Calculated properties

ferroelectric Pca21-phase HfO2 with uncompensated V_O (1.56% of O sites) ((001) film, biaxial strain of 0%, Hf32O63 cell, uniform switching in which the structure passes through the tetragonal phase) was studied in PBEsol (remark: the same calculation in r2SCAN+rVV10 missed its lab check; real films switch at far lower fields), where its intrinsic coercive field from the path's steepest slope (forward) equals 17.9 MV/cm and its intrinsic coercive field from the path's steepest slope (backward) equals 17.9 MV/cm.

IrAl thermal ALD (Ir(acac)(CO)2 → Al(CH3)2Cl → H2) on Al/Ir-terminated IrAl(110) (doses: 10 Pa for 2 s then 100 Pa for 10 s then 100 Pa for 10 s, with 5 s purges, acac: acetylacetonate) was studied in a mean-field microkinetic model on RPBE//rev-vdW-DF2 (worse than guessing on published processes) (remark: this model missed its lab check; growth from the precursor alone may be false; the model has no sink for the precursor's carbon, so any that stays limits growth; some by-products' volatility is assumed; no growth of IrAl, with solid Al2O3 favoured; that may be false, as this functional puts deposition too far uphill), where its net Ir growth per cycle (100 °C) equals 0.00 atoms/nm² and its net Al growth per cycle (200 °C) equals 0.11 atoms/nm².

the reaction Ru(chd)(CO)3* → Ru(cyclo[CH2CHCHCHCHCH])(CO)3* + H* on Al/Ru-terminated RuAl(110) (chd: 1,3-cyclohexadiene) was studied in rev-vdW-DF2 (remark: this method missed its lab check; the barrier may be far too high, as the path may not begin at the reactant's lowest pose), where its activation barrier from the adsorbed reactant equals 1.82 eV and its energy of the transition state relative to the gas-phase reactant equals -1.96 eV.

In on Sn's site in rutile SnO2 (P42/mnm) (charge +1, spin 1, about C2v symmetry, nucleus: O with 2 Sn at 2.17 to 2.18 Å and 1 In at 2.31 Å, with the most spin, mean of 2 alike) was studied in r²SCAN on HSE06 geometries (remark: in a test radical the isotropic part was over 25% off the all-electron value), where its isotropic ¹⁷O hyperfine coupling a equals -43.8 MHz and its axial ¹⁷O hyperfine coupling b (A∥ = a + 2b) equals -54.9 MHz.

Within r²SCAN, silicon at the Σ13 (431)[-111] symmetric tilt boundary of face-centered cubic Cu (solute swapped for a Cu atom 1.3 Å from the plane of the boundary, one per 0.98 nm² of boundary area) (remark: this method missed its lab check) is found to have a segregation energy from a substitutional site in bulk Cu (negative if bound) of -0.06 eV.

Within rev-vdW-DF2//r²SCAN+rVV10, the reaction SiH3(NiPr2) → SiH3* + NiPr2* (dissociative adsorption) on bare Si(100)-p(2×2) with buckled dimers (1.18 nm² surface cell) (remark: not checked against measurements) is found to have an adsorption energy before reaction (negative if bound) of -1.24 eV and a reaction energy (from the separated reactants to the product, at the best site found) of -2.53 eV.

(0001)-oriented wurtzite Al0.67Sc0.33N between shorted (110)-oriented molybdenum electrodes (8 cation planes thick, ordered alloy with zigzag chains of the rarer cation, bcc Mo strained to fit the film, abrupt single-domain model, with Ru in place of the metal of the electrode's first plane at its top interface) was studied in RPBE on r²SCAN+rVV10 geometries (remark: not checked against measurements; an electrode reconstructed; such voltages were far off in lab checks, mostly with the wrong sign), where its built-in voltage (top electron barrier minus bottom, at zero displacement field) equals 0.22 V.

Within r²SCAN+rVV10, one H atom on free-standing monolayer h-BN with a six-atom hole (one ring) whose 6 rim atoms each carry one H (atom at the site where it lands) is found to have a harmonic wavenumber of the guest with the sheet held still (highest mode) of 1949 cm-1, a harmonic wavenumber of the guest with the sheet held still (2nd highest mode) of 911 cm-1 and a harmonic wavenumber of the guest with the sheet held still (3rd highest mode) of 635 cm-1.